Calculated properties

Crystal; Symmetry; Functional; Result
rock salt protactinium nitride; -; r2SCAN+rVV10; mean atomic volume 15.0 Å³/atom
tetragonal Zr4RuPd; P4/mmm; DFT (r2SCAN); ΔHf -0.46 eV atom⁻¹
trigonal Sr9Pb3N2(01-12) surface; P-3m1; DFT (r2SCAN); work function φ 2.50 eV
B20 cobalt monosilicide; P213; r2SCAN, with independent particles; "k_film(365 nm) 1.56; film RI at 365 nm 3.18"
tetragonal TaVO4; I41md; r2SCAN+U; "mass density 7.38 g/cm^3; decomposition energy ΔEd (compound minus competing phases) -46 meV atom⁻¹"
ferroelectric lithium niobate; R3c; DFT (r2SCAN); "largest principal value of the r2SCAN BTE lattice thermal conductivity tensor at room temperature 5.51 W/m·K; proportion of κ_lat remaining with grain-boundary scattering in 50 nm grains at room temperature (r²SCAN meta-GGA) 72.3 %"
tetragonal bismuth oxyselenide; I4/mmm; r2SCAN+rVV10; "maximum phonon frequency ω_max at the Gamma point (no NAC) 441 1/cm; Raman efficiency of the most intense line between 120 and 400 cm⁻¹ 1342.1 10⁻⁹ per cm and steradian; Raman area ratio A_peak/A_total (strongest peak within 120–400 cm⁻¹ over full spectrum) 14 %; combined scattering efficiency of all Raman peaks from 120 to 400 cm⁻¹ (longitudinal optical phonons omitted) 2250.5 10⁻⁹ per cm and steradian"
orthorhombic ScRuSi; Pnma; DFT (r2SCAN); ΔHf -0.94 eV atom⁻¹
KIr2Sb2; I4/mmm; r2SCAN+rVV10; computed VBM–CBM gap 0.00 eV
triclinic AgZn3InS5; P1; DFT (r2SCAN); "phononic thermal conductivity κph parallel to the crystallographic a axis at room temperature from the BTE at the r2SCAN level 4.23 W/m·K; BTE-calculated b-direction phonon thermal conductivity κph at room temperature in r2SCAN 3.68 W/m·K; c-axis phonon thermal conductivity κph at room temperature (Boltzmann transport equation, r²SCAN meta-GGA) 3.55 W/m·K; phonon mean-free-path at a normalised accumulated thermal conductivity of 0.5 at room temperature (Peierls–Boltzmann equation, r²SCAN) 189.5 nm; average lattice thermal conductivity κL at room temperature without isotope scattering (Boltzmann transport equation, r2SCAN) 3.85 W/m·K; r2SCAN BTE 4ph share of heat-carrying phonon scattering at room temperature 21.4 %"
C15 CaAl2; -; isotropic Eliashberg theory in r2SCAN; isotropic Migdal–Eliashberg critical temperature 0.0 K
Mn3Co4Si; R-3m; DFT (r2SCAN); "bandwidth of hyperbolic dispersion 0.00 eV; C* 8; lightness L* 75; color coordinate a* -4; CIELAB b* -7; lowest plasma energy ħω_p over all polarisations 2.45 eV"